Calculated properties

r2SCAN meta-GGA gives bismuth substituting for zirconium in orthorhombic perovskite lead zirconium oxide [Pbam] (remark: this charge state isn't settled) a nearest-neighbor Bi-O distance (charge state +1) of 2.08 Å, a bismuth displacement from the lattice site in the +1 charge state of 0.07 Å, a nearest-neighbor Bi-O distance (charge state -1) of 2.27 Å, a bismuth displacement from the lattice site in the -1 charge state of 0.07 Å, a nearest-neighbor Bi-O distance (charge state -3) of 2.28 Å and a bismuth displacement from the lattice site in the -3 charge state of 0.44 Å.